First-principles data

Crystal & Space group & Theory & Remark & Result \\
\hline
In$_{2}$SnTe$_{2}$S$_{3}$ & P1, no. 1 & DFT (PBEsol) & doubtful & m$_{h}$* (harmonic average over directions) 0.461 m_0 \\
K2LiScI5Br & Cm & r2SCAN meta-GGA & doubtful & electron effective mass 2.08 m_0 \\
CsRbH2Cl4 & I422 & PBEsol+D3(BJ) & without LO-TO splitting & ω$_{max}$(Γ) 1270 cm^-1 \\
HfSn$_{2}$S$_{5}$Se & Cm, no. 8 & GW (G0W0 from PBE) & - & calculated minimum direct band gap 1.622 eV \\